DFT results

an isolated pair of neutral Ba and Hf atoms, lowest electronic state found, classical scattering by the repulsive part of the potential, Hf striking Ba at rest, by laboratory energy; scalar-relativistic r²SCAN (remark: not checked against measurements); Sn(E = 230 eV) 658 eV Å²; Sn(E = 690 eV) 1270 eV Å²; Sn(E = 2300 eV) 2400 eV Å²; Sn(E = 6899 eV) 4060 eV Å²
hydrogen-passivated Si(100)-2×1 surface with one hydrogen atom on each dimer atom, etch step (*Si)2(*SiH)SnF + HF(g) → (*Si)2SnF2 + *SiH2 (HF breaking the Sn-Si dimer bond; Sn in place of the reacting Si atom), simulation cell of 1.18 nm²; r²SCAN+rVV10; Sn-F distance at the transition state (a bond that the reaction forms) 2.21 Å; Si-H distance at the transition state (a bond that the reaction forms) 1.97 Å; scissile F–H bond length in the transition structure 1.08 Å; scissile Sn–Si bond length in the transition structure 3.21 Å; lower bound for the imaginary wavenumber at the transition state 361 cm^-1
pristine Mo(110) compared with an amorphous Si₃N₄ surface carrying 4.3 NH₂ and 4.3 NH groups per nm², initial uptake of Mo(CO)6 after the inhibitor aniline (100 Pa; a layer with a one-molecule gap in each cell wherever it stays), partial pressure of the precursor: 10 Pa; transition-state theory on r²SCAN+rVV10 (no better than guessing on published processes) (remark: this method missed its lab check on sticking probabilities; first steps on ideal surfaces, not a film's selectivity; one patch of a glass that a learned potential made; the slab has a lower form; this approach missed its lab check on selectivity; uptake on Mo(110) may be too high); orders of magnitude by which uptake on Mo(110) is faster than on Si₃N₄ at 150 °C 11.8; orders of magnitude by which uptake on Mo(110) is faster than on Si₃N₄ at 250 °C 10.3; orders of magnitude by which uptake on Mo(110) is faster than on Si₃N₄ at 350 °C 9.3
SiO₂(101) (α-cristobalite, single SiOH: 4.9 nm⁻²), surface O atom (bonded to H and Si, and to Hf of the adsorbate; level with the adsorbate-free surface's top heavy atom) beside the adsorbed product of the step Hf-O-H* + Hf(NMe2)4 → Hf-O-Hf(NMe2)3* + HNMe2 (earlier: HfCl4 binds at O-H and loses Cl as HCl, then H2O replaces the grafted group's Cl with OH, releasing HCl (three times)), at a coverage of 0.61/nm²; r²SCAN+rVV10 (remark: the product may have lower forms); O-H bond distance 0.97 Å; O-Si bond distance 1.66 Å; bond length between surface O and adsorbate Hf 2.29 Å
substitutional Ga at a lattice site 4.0 Å below the ferromagnetic Co(0001) surface; r²SCAN+rVV10 on rescaled rev-vdW-DF2 geometries (remark: the same calculation in rev-vdW-DF2 missed its lab check on pure metals); E_sub (Ga from GaH₃(g) − 3/2 H₂(g), Co to FM bulk Co) -1.80 eV
missing O atom with F added, near the boundary of amorphous Al₂O₃ on amorphous InGaZnO₄, 6.6 Å deep in a-InGaZnO₄, measured from interface 2; HSE06 (remark: one site in one model); spin-only total magnetic moment of the supercell, charge state +1 0.00 μ_B; d(F–Ga), shortest bond of the F atom, q = +1 2.036 Å; IAO atomic charge of F for the defect in charge state +1 -0.56 e
Pca2₁ ZrO₂ with 6.25% Sc on cation sites, compensated by vacancies on 1.56% of O sites, film constrained in plane to the (001) net of the polar phase, biaxially strained by 0%, own lowest-energy orientation, alloy modeled by one Zr₃₀Sc₂O₆₃ SQS; LDA (remark: not checked against measurements); short lattice constant of the pseudocubic cell 5.015 Å; length of the middle pseudocubic axis 5.041 Å; longest pseudocubic lattice parameter 5.201 Å
decomposition of surface-bound Ni(NO) to Ni* and NO* on Al/Ni-terminated NiAl (110); harmonic transition-state theory on r²SCAN+rVV10//rev-vdW-DF2 (remark: the same calculation in rev-vdW-DF2 missed its lab check on barriers; an earlier saddle may be higher); log10 k_fwd (s⁻¹) at 200 °C 3.9; log10 k_fwd (s⁻¹) at 300 °C 5.2; log10 k_fwd (s⁻¹) at 400 °C 6.1; 300 °C reverse rate constant per site at unit coverages, log10(k/s⁻¹) 8.0
wurtzite-structure GaN containing 25 at.% calcium and 25 at.% silicon relative to total cations, σ = 0, single SQS configuration, Ga₂₄Ca₁₂Si₁₂N₄₈; r²SCAN+rVV10 (remark: not checked against measurements); piezoelectric coupling coefficient kt^2 5.5 %
N on O's site in amorphous InGaZnO4 (cooled at 3 K/ps), at an O site originally bonded to Ga at 1.84 Å, In at 2.06 Å, In at 2.12 Å; HSE06 (relaxed in HSE06) (remark: a learned potential made the glass; not checked against measurements, and a related check on crystals missed; one site in one model); energy change on filling the oxygen vacancy from ½N₂ (charge 0 before and -1 after, Fermi level at the conduction band edge, negative if favourable) 0.05 eV; energy change on filling the oxygen vacancy from ½N₂ (charge +2 before and -1 after, Fermi level at the conduction band edge, negative if favourable) -0.12 eV
Ti segregated to the (213̄1) twin boundary of hcp Ru, area per solute atom of 0.93 nm²; PBEsol (remark: the same calculation in r2SCAN missed its lab check); impurity segregation energy from substitutional solution in bulk ruthenium, energetically most favourable site (negative if bound) -0.53 eV
amorphous In-Ga-Zn oxide (In:Ga:Zn = 1:1:4), H atom (of a hydroxyl; nearest O at 0.974 and 2.06 Å; its O has Zn at 2.01 Å (which has 4 O), Zn at 2.02 Å (4 O), Zn at 2.17 Å (4 O)) at an O vacancy holding two H (charge +2; as one H on metal and a hydroxyl; the missing O was bonded to 1 Ga and 2 Zn; nearest metals Ga at 1.8 Å, Zn at 1.9 Å, Zn at 2.9 Å, Ga at 3.3 Å and Zn at 3.4 Å); r2SCAN (remark: such values missed their lab check, which had only other elements; a learned potential made the glass); ²H quadrupole coupling constant C_Q 0.273 MHz; quadrupole asymmetry parameter η 0.02